DFT results

compound, space group, case, theory, total spin moment m_s of the cell [μ_B], largest local magnetic moment (spin contribution) [μ_B]
LaO6Y3, #146, "Hf dopant on a La site (Hf_La), 1/4 substitution", r²SCAN, 1, 0.199